Calculated properties

crystal; symmetry; system; functional; remark; equilibrium activation energy for diffusion by the Mo vacancy mechanism, relative to its most stable site (Mo-rich limit) [eV]; activation energy for Mo-vacancy-mediated diffusion at equilibrium under N-rich conditions, referenced to the most stable site [eV]
MoN; Pnma; dissolved Ir, rich limits set by the pure elements or spontaneous vacancies, ignoring other compounds; PBEsol on r²SCAN geometries; "the same calculation in r2SCAN missed its lab check; the perfect host can distort, which makes this less sure; this route is in doubt"; 3.73; 2.66